DFT results

According to HSE06, a Cl-on-P substitution in cubic BP (substituted fraction x = 1/27) (remark: doubtful: it includes the strain energy of another functional's geometry) has a substitution energy of 5.52 eV.
According to PBEsol, a Cd-on-Ir substitution in IrSr$_{4}$O$_{6}$ (space group R$\bar{3}$c) (substituted fraction x = 1/4) has a substitution energy of 0.44 eV.
At the PBEsol level, a Te-on-Se substitution in TiSe (space group P$\bar{6}$m2) (substituted fraction x = 1/18) shows a substitution energy of 1.45 eV.
According to vdW-DF3-opt2, Ta substituting for Ti (site 1 of 2) in Ti2MoC3 (space group Pnma) (1 in 16) (remark: doubtful: it includes the strain energy of another functional's geometry) has a substitution energy of 0.65 eV.